Q: What does LAK give for Lu3BC3 (space group Cmcm) (r2SCAN structure, axes a < b < c)?
A: The a-axis ρ₀λ figure of merit in the constant-mean-free-path approximation is 61.6 ×10⁻¹⁶ Ω m², the ρ₀λ product along b (constant mean free path approximation) is 61.1 ×10⁻¹⁶ Ω m², the ρ₀λ product along c (constant mean free path approximation) is 65.9 ×10⁻¹⁶ Ω m² and the resistivity times electron mean free path (same λ for all states, from the directional mean of the conductivity) is 62.8 ×10⁻¹⁶ Ω m².

Task: estimate the HSE06 result for hexagonal MoIr3 (space group No. 194) (remark: not checked against measurements).
Answer: a-axis ρ₀λ figure of merit in the constant-mean-free-path approximation 10.0 ×10⁻¹⁶ Ω m², ρ₀λ product along c (constant mean free path approximation) 8.76 ×10⁻¹⁶ Ω m² and ρλ averaged over directions at constant λ 9.56 ×10⁻¹⁶ Ω m²

Q: What does PBEsol give for orthorhombic Nb4B3C2 (space group No. 63) (r2SCAN-relaxed structure, c < a < b)?
A: The a-axis ρ₀λ figure of merit in the constant-mean-free-path approximation is 16.5 ×10⁻¹⁶ Ω m², the ρ₀λ product along b (constant mean free path approximation) is 61.2 ×10⁻¹⁶ Ω m², the ρ₀λ product along c (constant mean free path approximation) is 15.6 ×10⁻¹⁶ Ω m² and the resistivity times electron mean free path (same λ for all states, from the directional mean of the conductivity) is 21.2 ×10⁻¹⁶ Ω m².

Task: estimate the r2SCAN+SOC result for hexagonal LuNiP (space group No. 194) (geometry optimized at the r²SCAN level).
Answer: a-axis ρ₀λ figure of merit in the constant-mean-free-path approximation 16.4 ×10⁻¹⁶ Ω m², ρ₀λ product along c (constant mean free path approximation) 17.4 ×10⁻¹⁶ Ω m² and resistivity times electron mean free path (same λ for all states, from the directional mean of the conductivity) 16.7 ×10⁻¹⁶ Ω m²